First-principles data

Calculations on Zn_Sn in rutile SnO2 (charge +2, spin 2, about C2v symmetry, nucleus: Sn with 6 O at 2.06 to 2.10 Å, 4.24 Å from the atom with the most spin, mean of 4 alike) with DD-PBE0 on HSE06 geometries (remark: a lower, rearranged state exists; the isotropic part lacks core polarization) yield an isotropic ¹¹⁹Sn hyperfine coupling a of 5.80 MHz and an axial ¹¹⁹Sn hyperfine coupling b (A∥ = a + 2b) of -0.31 MHz.